Calculated properties

## NaGa₃N₃H in P3m1, (0001) slab
DFT-r2SCAN results
remark: may be polar
surface energy γ: 1.08 J/m2

## Rb2Sn2Te3 in I213, (110) surface
DFT-r2SCAN results
remark: may be polar
surface energy γ: 0.20 J/m2

## TaMo₃O₈ in P1, (011) slab
DFT-r2SCAN results
surface energy γ: 1.23 J/m2

## ordered Cd₀.₅Zn₀.₅I₂ in P4̄3n, (310) slab
DFT-r2SCAN results
surface energy γ: 0.15 J/m2